First-principles data

formula	case	method	remark	ω_harm [1/cm]
bare (0001)-oriented Ru	band of the wag of NH2 bonded to two Ru (one mode per cell) at the reacting site after the step NH3 → NH2* + H* (NH3 dissociates at a bond to H), 1.0 nm² cell	rev-vdW-DF2	such values missed their lab check in r2SCAN+rVV10; the product may have lower forms	715